DFT results

1. Ga2LiNaTe4 (I-4): HSE06 cell parameter a 6.726 Å, c-axis length 11.46 Å, calculated density 4.355 g/cm³, mean distance to the closest neighbouring atom 2.704 Å
2. ZnCuPt2 (Pmmm): r2SCAN cell parameter a 2.815 Å, length of lattice vector b 3.485 Å, c-axis length 5.624 Å, calculated density 15.62 g/cm³, mean distance to the closest neighbouring atom 2.642 Å
3. CrMo3Hf2 (R-3m): r2SCAN cell parameter a 5.297 Å, c-axis length 12.67 Å, calculated density 11.28 g/cm³, mean distance to the closest neighbouring atom 2.752 Å, average nearest-neighbor distance around Hf (CN = 16) 3.116 Å
4. PbTi8Ge3 (Imm2), under an applied pressure of 2.5 GPa: r2SCAN cell parameter a 4.542 Å, length of lattice vector b 10.81 Å, c-axis length 7.886 Å, calculated density 6.928 g/cm³, mean distance to the closest neighbouring atom 2.615 Å, distance from germanium to the closest atom in its first coordination shell 2.544 Å
5. ZnNaRbS2 (C2/c): r2SCAN cell parameter a 8.077 Å, length of lattice vector b 11.72 Å, c-axis length 6.423 Å, calculated density 3.112 g/cm³, mean distance to the closest neighbouring atom 2.626 Å, conventional-cell β 123.4 deg
6. Al2B5N6P (R3m), -1.5% equibiaxial strain in (0001): r2SCAN cell parameter a 2.783 Å, c-axis length 48.87 Å, calculated density 3.389 g/cm³, mean distance to the closest neighbouring atom 1.621 Å, distance from phosphorus to the closest atom in its first coordination shell 1.816 Å, maximum distance from P to its first-shell neighbors 1.971 Å
7. RbC2N2Br (C2/m), -0.75% equibiaxial strain in (001): PBEsol cell parameter a 7.844 Å, length of lattice vector b 4.597 Å, c-axis length 9.592 Å, calculated density 2.134 g/cm³, mean distance to the closest neighbouring atom 1.629 Å, distance from bromine to the closest atom in its first coordination shell 2.097 Å
8. Ge5SSe3Te (R3m): r2SCAN cell parameter a 3.945 Å, c-axis length 53.53 Å, calculated density 5.245 g/cm³, mean distance to the closest neighbouring atom 2.642 Å